First-principles data

GeSiCSn(010) surface (space group Pmm2), slab thickness = 13.2 Å | HSE12s | work function: 4.20 eV
CoNi2, (001) film, about 10 Å thick, with Si for the outermost Ni | HSE03 (remark: doubtful) | work function: 4.16 eV